Simulation summary

Fe₄Ni₃Pt₃Cu₂ (space group I4/mmm); GGA-PBEsol; theoretical band gap: 0.00 eV
SrZrGeO₅ (space group C2/c), neutral O vacancy defect (site 1 of 3), 32-atom supercell, referenced to the pure elements; GGA-PBEsol; formation energy: 6.80 eV